DFT results

gaseous AsCl2(OiPr), name: dichloro(isopropoxy)arsine by ωB97M-V//ωB97X-D3(BJ) (remark: not checked against measurements; the ion is at best metastable) -> IE_ad 9.76 eV